DFT results

Compound; Space group; System; Functional; Result
Cu1 Ga8 Li7 Te16; P-4, no. 81; -; r2SCAN meta-GGA; net spin moment 0.00 Bohr magnetons per atom
NiAg27In4; Pm-3m; -; r2SCAN meta-GGA; E_form 0.00 eV atom⁻¹
Al1 F12 Rb3 Sc2; P3_1, no. 144; -; r2SCAN meta-GGA; net spin moment 0.00 Bohr magnetons per atom
Ag1 O4 V1; C2/c, no. 15; -; r²SCAN+U; volume 16.2 Å3/atom
AgTe; Pmmn; -; r²SCAN+D4; E_form -0.03 eV atom⁻¹
As1 B7 P6; C2, no. 5; point defect H_i; r²SCAN, against HSE06's band edges; "donor ionisation energy (E_C − E_D) 0.99 eV; trap depth of the deepest defect level, relative to the nearest band edge 0.95 eV; acceptor level position above E_v 1.46 eV; formation energy of interstitial H⁺ with the Fermi level at the valence band maximum 2.23 eV"
Pb1 Ra1 S2; P2_1/c, no. 14; -; r2SCAN meta-GGA; bulk modulus B 25 GPa
YRu2Al2B; P4/mmm; -; r2SCAN meta-GGA; "mass density 6.23 g/cm^3; E_hull (compound itself excluded from the hull) 3 meV atom⁻¹; cohesive energy 5.71 eV atom⁻¹; DOS at the Fermi level 0.39 per eV per atom"
Ga1 In3 O6; Pna2_1, no. 33; -; r2SCAN meta-GGA; E_form -1.87 eV atom⁻¹
Eu6 O12 Te1; R-3, no. 148; -; HSE06 hybrid DFT; theoretical VBM–CBM gap 3.21 eV
B6 C3 Ti5 V2; Cmmm, no. 65; -; r2SCAN meta-GGA; E_form -0.98 eV atom⁻¹
Pd5B2; C2/c; -; DFT (PBEsol); "G 62 GPa; Young's modulus 169 GPa"
KRh14Te2; P4/mmm; -; r²SCAN+rVV10; E_form -0.12 eV atom⁻¹
F1 H1 Na2 O12 Si1 Te3; Cm, no. 8; -; HSEsol; theoretical VBM–CBM gap 3.01 eV
CaPbN2; R-3m; -; r²SCAN+rVV10; theoretical VBM–CBM gap 0.54 eV
Sn1 Zr3; Cmcm, no. 63; -; r2SCAN meta-GGA; "mass density 7.03 g/cm^3; E_hull (compound itself excluded from the hull) 42 meV atom⁻¹; cohesive energy 5.46 eV atom⁻¹; DOS at the Fermi level 0.64 per eV per atom"
O6 Sc3 Y1; P2_1/m, no. 11; -; HSE06 hybrid DFT; theoretical direct gap E_g^dir 4.27 eV
Rb3YTeO6; R-3c; -; DFT (PBEsol); volume 18.1 Å3/atom
Au2 Cd4 Hg2 Pd3; Cmmm, no. 65; -; DFT (PBEsol); E_form -0.26 eV atom⁻¹
Cd2 Hg1 O4 Zn1; Pc, no. 7; -; HSE06 hybrid DFT; theoretical VBM–CBM gap 0.73 eV
In3 O4 Te8 Ti8; P4/mmm, no. 123; -; r2SCAN meta-GGA; "largest atomic magnetic moment 0.63 μB; J_s 0.00 T; spin polarization ratio at the Fermi energy (absolute value) 0.00 %; energy gain of the FM state over the most stable alternative spin configuration -42 meV per magnetic atom"
Cd3 In1 Sb1 Te3; R3m, no. 160; -; r²SCAN+rVV10; "G 15 GPa; Young's modulus 40 GPa"
(100) Cl4 Li2 Mg1 surface; Fd-3m, no. 227; -; r2SCAN meta-GGA; surface energy 0.27 J m-2
Ba1 La1 Pd4 Ra2; P2_1/m, no. 11; -; r2SCAN meta-GGA; "weighted surface energy of the Wulff shape 0.38 J m-2; area fraction of the dominant facet family in the Wulff shape 49 %; Wulff shape flatness 1.97; elongation of the equilibrium crystal shape 1.15; Wulff crystal sphericity 0.81; E_f of a 5 nm nanoparticle -0.478 eV atom⁻¹"
Al1 Ca15 In31 Mg1 O64; R3m, no. 160; -; r2SCAN meta-GGA; net spin moment 0.00 Bohr magnetons per atom
WO2F2; R3c; -; r²SCAN+rVV10; E_form -2.60 eV atom⁻¹
Bi2 Pt8 Sc2 Si3; Cmce, no. 64; -; r2SCAN meta-GGA; E_form -0.73 eV atom⁻¹
O3 Sn1 Zr1; P2_1/c, no. 14; -; r2SCAN meta-GGA; "mass density 5.37 g/cm^3; E_hull (compound itself excluded from the hull) 62 meV atom⁻¹; cohesive energy 6.24 eV atom⁻¹"
Cl1 Ge1 I2 Rb1; Cm, no. 8; -; r²SCAN+rVV10; "hydrogenic acceptor level depth E_A − E_V 2.0 meV; a_B* of a hydrogen-like acceptor 130.9 Å; shallow-donor binding energy in the hydrogenic effective-mass approximation 4.8 meV; effective Bohr radius of a hydrogenic donor 50.7 Å; total (electronic + ionic) dielectric constant ε_0 for screening of a point charge 29.9"
(21-31) La1 Ni2 Ru3 surface; P6/mmm, no. 191; -; r2SCAN meta-GGA; vacuum work function 3.96 eV
Ba1 Ca2 N2; P-3m1, no. 164; -; r2SCAN meta-GGA; net spin moment 0.00 Bohr magnetons per atom
ZrTiFeNiSb2; I212121; (102) surface, against: water; r²SCAN+rVV10; "ionization potential (semilocal DFT) 4.32 eV; EA (semi-local DFT) 3.64 eV"